Pb on the Zr site in 1T-zirconium ditelluride (with 25% lead) was studied in r²SCAN+rVV10, where its lattice parameter along the a axis equals 4.118 Å, its c equals 6.532 Å, its mean distance between the dopant and its 6 nearest neighbours equals 3.088 Å and its relative change in volume per atom equals 3.613 %. Within r2SCAN meta-GGA, a Ba2SrMg(110) slab (P4mm, #99) (9.0 Å thick film) is found to have a density of states within about 0.2 eV of the Fermi energy of 1.351 states/eV per atom. A neutral missing Y atom in YFeGe2 (R-3m, #166) (32-atom cell, chemical potentials of the pure elements) was studied in r²SCAN+rVV10 (remark: not the ground state), where its defect formation energy equals 3.46 eV. Within DFT-LDA, a sheet of PdP2S6 (C2) (3 layers) is found to have an ionization potential of 6.11 eV. A neutral missing Ta atom (next to 3 Mo, 4 Si and 8 Ta) in Ta3MoSi2 (Fmm2, #42) (36 atoms/cell) was studied in DFT (PBEsol), where its density of states within about 0.4 eV of the Fermi energy equals 0.661 states/eV per atom. Within PET-OMat-S (machine-learned potential), a neutral Pd-on-Mn antisite in MnPd2Ga (P4/mmm) (32-atom cell, from the pure elements) is found to have a defect formation energy of -0.42 eV. A 2D form of AlGeTe3 (Cmc21, #36) (1L nanosheet) was studied in r²SCAN+rVV10, where its computed E_g equals 0.00 eV. a NbIr2(101) slab (I41/amd, #141) (7.7 Å thick film) was studied in r2SCAN meta-GGA, where its surface energy per unit area equals 3.16 J m⁻². Neutral antisite P on the Ni sublattice (11-fold site) in FeNi5P (P4/mmm, #123) (28-atom cell, chemical potentials of the pure elements) was studied in r2SCAN meta-GGA, where its defect formation energy equals 1.22 eV. Within HSE06 hybrid DFT, neutral antisite K on the Rb sublattice in RbKLi2Se2 (P4mm, #99) (48 atoms/cell) is found to have a computed maximum gap around the Fermi energy of 3.398 eV and a computed gap between the highest occupied and lowest unoccupied levels of 3.398 eV. Ga on the Si site (6-fold site) in SrAu3Si2 (P-1, #2) (1 out of 8) was studied in r2SCAN meta-GGA, where its lattice parameter along the a axis equals 4.338 Å, its b equals 7.632 Å, its c equals 8.309 Å, its mean distance between the dopant and its 6 nearest neighbours equals 2.701 Å and its relative change in volume per atom equals 0.624 %. Pb on the Sb site (4-fold site) in Ca2Rh4InSb3 (C222, #21) (1 out of 9) was studied in N12, where its density of states within about 0.4 eV of the Fermi energy equals 0.622 states/eV per atom. A neutral Co vacancy in Sr2CoZnO2Se2 (Cm) (32-atom cell, from the pure elements) was studied in DFT (PBEsol), where its defect formation energy equals 0.96 eV. The (110) surface of TiFeCoSn (F-43m) (6.3 Å film) was studied in r2SCAN meta-GGA (remark: doubtful), where its surface energy per unit area equals 1.68 J m⁻². Zr on the Ta site (12-fold site) in Ta7Cu6 (R-3m, #166) (1 out of 28) was studied in HSEsol, where its density of states within about 0.4 eV of the Fermi energy equals 0.541 states/eV per atom. Within HSE12s, the (10-10) surface of NiRhF6 (R-3) (5.7 Å film) (remark: doubtful: this k-mesh is coarse for a metal) is found to have an ionization potential of 10.47 eV.